DFT results

When atomic O adsorbed on α-cristobalite SiO2(101) with 4.9 NH2 per nm² (coverage 0.61 per nm², reacted: NOH2 (with NH2 from the surface, on Si)) is calculated with rev-vdW-DF2//r2SCAN+rVV10 (remark: not checked against measurements; the surface is metastable, as it has a lower form; other products may be lower), the adsorption energy of the reacted state relative to the gas-phase molecule (negative if exothermic) is -3.49 eV.
When BMe3 adsorbed on bare Si(100), with buckled dimers (p(2×2)) (coverage 0.85 per nm², reacted: split into BC2H6 (on Si) and CH3 (on Si), 1 B-C bond opened) is calculated with r2SCAN+rVV10 (remark: this method missed its lab check; other products may be lower), the adsorption energy of the reacted state relative to the gas-phase molecule (negative if exothermic) is -2.15 eV.